Calculated properties

compound & system & functional & remark & p-type Schottky barrier height (Fermi level to oxide VBM) [eV] \\
\hline
stack of monoclinic ZrO2(010) between TiN(001) electrodes with 5.5 more O per nm² & interface-2 & LAK & one small model of the interface; the same calculation in HSE06 failed its lab check on electron barriers & 2.73 \\
stack of orthorhombic Hf0.5Zr0.5O2 between TiN(111) electrodes with 5.6 more O per nm² & interface-2 & LAK & one small model of the interface; the same calculation in HSE06 failed its lab check on electron barriers & 3.83 \\
a stack of amorphous HfO2 between W(110) electrodes with 6.2 more O per nm² & interface 1 & DFT-PBEsol & one small model of the interface; the same calculation in HSE06 failed its lab check on electron barriers & 3.04 \\
TaN/a-HfO2/TaN metal–insulator–metal (MIM) stack with (001) electrode faces & interface-1 & DFT-HSE06 & one small model of the interface; this method failed its lab check on electron barriers & 4.27 \\
O-enriched W(110)/a-Al2O3/W(110) stack (+6.2 O/nm²) & interface-1 & LAK & one small model of the interface; the same calculation in HSE06 failed its lab check on electron barriers & 3.38 \\
a stack of amorphous HfO2 between TiN(001) electrodes with 5.2 more O per nm² & interface 2 & DFT-PBEsol & one small model of the interface; the same calculation in HSE06 failed its lab check on electron barriers & 1.59 \\
stack of monoclinic HfO2(001) between Ti3AlC(001) electrodes & interface-2 & DFT-PBEsol & one small model of the interface; the same calculation in HSE06 failed its lab check on electron barriers & 3.57 \\
O-enriched Ru(0001)/a-SiO2/Ru(0001) stack (+1.1 O/nm²) & interface-1 & DFT-HSE06 & one small model of the interface; run without spin; this method failed its lab check on electron barriers & 4.13 \\
a stack of amorphous HfO2 between Pt(111) electrodes & interface 2 & LAK & one small model of the interface; run without spin; the same calculation in HSE06 failed its lab check on electron barriers & 1.64 \\
Ru(0001)/amorphous Al2O3/Ru(0001) MIM structure & interface-2 & DFT-PBEsol & one small model of the interface; the same calculation in HSE06 failed its lab check on electron barriers & 2.41 \\
a stack of amorphous Al2O3 between Mo(110) electrodes with 6.2 more O per nm² & interface 2 & LAK & one small model of the interface; the same calculation in HSE06 failed its lab check on electron barriers & 3.04 \\
a stack of amorphous SiO2 between W(110) electrodes with 1.8 more O per nm² & interface 1 & DFT-r2SCAN & one small model of the interface; the same calculation in HSE06 failed its lab check on electron barriers & 3.85 \\